Computed values

Calculations on Er3Fe2Si3 (Cmcm) with r2SCAN yield a volume of 18.2 Å³ per atom.